r2SCAN gives orthorhombic Ir2B [Pnnm] a crystal density of 17.91 g/cm³, a cohesion energy of 6.85 eV/atom and a density of states at the Fermi energy of 0.606 per eV per atom.
r2SCAN+rVV10 gives tetragonal Rb2Li2Mg3H2F8 [I4/mmm] a magnetization M of 0.00 μ_B/atom.